{"compound": "In2PAs", "space_group": "P-4m2", "system": "[001] axis strained uniaxially by +2.25%", "method": "DFT-PBEsol", "lowest optical phonon at the zone centre (negative if imaginary) [cm⁻¹]": 59.08}
{"compound": "FePd3Co3Al", "space_group": "P-4m2", "method": "optB86b-vdW", "net moment [μB per atom]": 1.00}